First-principles data

monoclinic BaCoTe2O8 [C2/m, No. 12] by DFT-PBEsol => formation energy -1.22 eV per atom
NaBa2Sr2Ta3O12 [Fmmm] by DFT-r2SCAN => formation energy -3.16 eV per atom
rhombohedral In5AsSb4 [R-3m, No. 166] by rev-vdW-DF2 (remark: doubtful: it includes the strain energy of another functional's geometry) => formation energy 0.02 eV per atom
tetragonal Ga5PAs4 [I-4m2, No. 119] by WC (remark: doubtful: it includes the strain energy of another functional's geometry) => formation energy -0.34 eV per atom
Au2In3Sb [P-4m2] by DFT (LDA) (remark: doubtful: it includes the strain energy of another functional's geometry) => formation energy -0.20 eV per atom
monoclinic WMoS4 [Pc, No. 7] by rev-vdW-DF2 => formation energy -1.01 eV per atom
tetragonal Zr4PdAg [P4/mmm, No. 123] by DFT-HSE06 (remark: doubtful: it includes the strain energy of another functional's geometry) => formation energy -0.34 eV per atom
monoclinic Pd4BiP [Cm, No. 8] by r2SCAN+SOC (remark: doubtful: it includes the strain energy of another functional's geometry) => formation energy -0.30 eV per atom
tetragonal Ru3CuAl4 [P4/mmm, No. 123] by DFT-HSE06 => formation energy -0.78 eV per atom
cubic RuPdZnGa [F-43m, No. 216] by DFT-PBEsol => formation energy -0.40 eV per atom
monoclinic KRbSnI6 [Pc, No. 7] by PBEsol+D3(BJ) (remark: doubtful: it includes the strain energy of another functional's geometry) => formation energy -1.26 eV per atom
rhombohedral HfPt2S6 [R-3, No. 148], sheet, 1-layer by r2SCAN+D3(BJ)-ATM => formation energy -0.85 eV per atom